First-principles data

Compound & Symmetry & Method & Compression modulus [GPa] \\
\hline
InAlSb2 & P-4m2 & DFT (LDA) & 51 \\